Calculations on the reaction C3H9OSi* + H2 → C3H10OSi + H* at a full inhibitor layer of (dimethylamino)trimethylsilane (bound by SiMe3(NMe2) + H* → SiC3H9* + C2H7N; 3.0 per nm²) on hydroxylated monoclinic ZrO2(-111), with 4.5 bridging OH per nm² (1.33 nm² cell, gas at 10 Pa) with transition-state theory on ωB97M-V//r2SCAN+rVV10 (remark: r2SCAN+rVV10 missed its lab check on layers' densities and losses; a higher saddle may lie on the way; a lower path may exist) yield an Arrhenius activation energy E_a with the adsorbed state as initial state, T = 250 °C of 1.22 eV, a log10 of the rate constant from the adsorbed state in s⁻¹ at 250 °C of -3.1, a log k_b (base 10, backward reaction, s⁻¹) at 250 °C of 10.9 and a log10 of the reaction probability per surface collision at 250 °C of -17.3.
Calculations on the reaction AlHMe2 → C2H6Al* + H* (by C-H scission, with the H going to the surface's N; AlHMe2 = hydridodimethylaluminium) on TiN(100) (clean surface) (1.16 nm² supercell) with r2SCAN+rVV10 yield a H–N separation at the saddle point for the bond that forms of 1.22 Å, a C–H separation at the saddle point for the bond that breaks of 1.59 Å and a TS imaginary frequency (lower bound) of 1041 cm^-1.
With DFT (PBEsol), we obtain for the molybdenum impurity atom on the (0001) facet of Ru (space group P6₃/mmc) (unreconstructed vicinal (011̄9) surface, close-packed A-type step (square microfacet), alternating A and B steps, average terrace width 10.5 Å, one Mo per 8.1 Å of step length, Mo adatom at an hcp hollow site on the terrace) a magnetic moment on the Mo atom of 0.0 μ_B.
Calculations on an extra O atom in amorphous W2N (in one cell, at the most stable site, with nearby atoms W 2.00, W 2.06, W 2.10, W 2.11 Å away, without zero-point energy) with r2SCAN meta-GGA (remark: not checked against measurements; a cell of the glass isn't fully settled; a learned potential made the glass) yield an absorption energy per atom at the most stable site relative to triplet-state O₂ gas of -2.96 eV.
With r2SCAN meta-GGA, we obtain for a Cu-on-Al antisite (CuAl) in AlCu₃ (space group Pmmn) (with lattice parameters ordered a < b) an Ω_rel (supercell size: 192 sites) of -2.4 Å³, a nearest defect atom–Cu distance of 2.55 Å and a Bader charge of the Cu defect atom of 0.01 e.
With r2SCAN ΔSCF on r2SCAN+rVV10 geometries, we obtain for an Al atom (bonded to 3 C, and to O of the surface) of intact adsorbed AlEt3 on monoclinic HfO₂(1̄11) hydroxylated to 2.3 bridged and 2.3 terminal OH groups/nm² (θ = 0.76 nm⁻²) (remark: its lab check passed, but had no case like this; its calibration, in a metal, may not carry over; a bond of the surface opens) a binding energy E_b of the aluminum 2p3/2 level with respect to the vacuum level of the surface without adsorbates (calibrated to one measured line) of 77.33 eV.
With HSE06 ΔSCF on r2SCAN+rVV10 geometries, we obtain for an F atom (bonded to Mo; F-Mo 1.83 Å; one of 3 alike) of intact adsorbed MoF6 on bare alpha-Al₂O₃ (0001) (θ = 0.73 nm⁻²) (remark: its lab check passed, but had no case like this; partly dissociated, with a bond stretched by over 18%; at best metastable, as a reacted form is lower; a bond of the surface opens; less sure, as electrons probably drifted into a level that the hole pulls down) a binding energy E_b of the fluorine 1s level with respect to the vacuum level of the surface without adsorbates (calibrated to one measured line) of 690.68 eV.
With r2SCAN molecular dynamics, we obtain for the N primary knock-on atom (PKA) in N₄Si₃ (β-phase Si₃N₄, 17.2 eV primary knock-on atom from a site off the C_3 axes, 3-fold coordinated by Si, 182-atom simulation cell at 0 K, launched roughly 3° off [1̄010], 55° from head-on with a bonded neighbour, aimed to miss the N atom 4.1 Å ahead by 0.5 Å, one run) a residual N vacancy count of 1, a residual Si vacancy count of 0.00, a number of displaced atoms remaining (interstitial, off-site or antisite) of 1, a number of atoms relocated to another lattice site of their own species of 0.00 and a final PKA displacement of 3.3 Å.
Calculations on a Si atom (in C4H11NSi; bonded to N and 2 C, and to O of the surface) of the adsorbed product of the step O-SiMe2(NMe2)* + H → O-SiMe2(NMeCH2)* + H2 (earlier: SiMe2(NMe2)2 binds at O-H and loses NMe2 as HNMe2) on (101) surface of α-cristobalite SiO₂ with a single-silanol density of 4.9 nm⁻² (θ = 0.61 nm⁻²) with HSE06 ΔSCF on r2SCAN+rVV10 geometries (remark: not checked against measurements; the product may have lower forms) yield a Si 2p3/2 XPS peak shift in binding energy, referenced to the Si site bonded to 2 N and 2 C in SiMe2(NMe2)2 gas of 1.10 eV.
With r2SCAN with HSE06 band edges, we obtain for Sb on Si's site in 4H-SiC (space group P63mc) (on the 2b site with 4 C neighbours at a mean 1.89 Å) (remark: a further charge may be stable; this method missed its lab check) a highest thermodynamically stable charge state of 1 e and a q_min (lowest stable charge state) of 0.00 e.
With RPBE//r2SCAN+rVV10, we obtain for the removal of one surface atom as Mo(g) on H-covered Mo(110) at a coverage of 7.2 H atoms/nm², starting from the clean surface (0.84 nm² surface cell) (remark: not checked against measurements; an upper bound) an energy of removal at the most favourable site found, using surface ligands where any are needed of 7.10 eV.
Calculations on the gas-phase dissociative ionization e⁻ + ZrF2Cl → ZrFCl⁺ + F + 2 e⁻ with PBE0-D3(BJ)//ωB97X-D3(BJ) (remark: not checked against measurements) yield a thermodynamic energy threshold E_thr at 0 K of 13.96 eV.